Simulation summary

Crystal  Symmetry  Case  experiment  Method  E_f [eV atom⁻¹]
monoclinic Bi3SeS3  P2_1/m  -  -  r2SCAN+rVV10  -0.31
CeCuAgIn  F-43m  -  -  r2SCAN meta-GGA  -0.29
triclinic Bi16GaSn15O56  P-1  -  -  r2SCAN meta-GGA  -1.60
Sc11W12SbO48  P2/m  -  -  r2SCAN+U  -2.81
Ca2In2O5  Pnma  -  -  HSE06 hybrid DFT  -2.20
Bi7NbSi8O28  P1  -  -  HSEsol  -2.23
CaAgBi  P63mc  -  -  r2SCAN meta-GGA  -0.65
rhombohedral Ac2Ge2Te  R-3m  -  -  r2SCAN+rVV10  -1.21
Sr8Hf7GeN16  C2/m  no spin  -  r2SCANh  -1.40
orthorhombic Hf3ZnN  Cmcm  -  -  r2SCAN meta-GGA  -0.98
orthorhombic Rh2O3  Pbcn  -  Rh2O3 (phase not stated): formation enthalpy -383 kJ/mol (298 K)  r2SCAN meta-GGA  -0.89
monoclinic Ca4Al2Si2O11  C2  -  -  r2SCAN meta-GGA  -3.30